DFT results

* Sn2S3Se in Pm: HSE06+D3 energy relative to the P-1 order 2.186 meV/atom